Calculated properties

Crystal; Space group; System; Functional; Result
Nb2S3; P6_3/mmc; -; DFT-r2SCAN; ΔH_f -1.29 eV atom⁻¹
Ba3AgTeO6F; P2_1/m; -; the study of doping limits (r2SCAN, against HSE06's band edges); E_pin(p-type) − E_VBM -0.09 eV
Ca4In2Te5; P-3m1; -; DFT-r2SCAN; "G-modulus 18 GPa; Young's modulus E 44 GPa"
Ac5Ni6Rh4B10C5; I-4m2; (118) surface, nonmagnetic calculation; DFT-r2SCAN; surface energy 1.29 J/m²